First-principles data

Re [P63/mmc], neutral Re vacancy (site 1 of 2), 36-atom cell by DFT-PBE => density of states within about 0.4 eV of the Fermi level 0.819 states/eV per atom
Ta4N5 [I4/m] by DFT (LDA) => density of states within about 0.4 eV of the Fermi level 0.198 states/eV per atom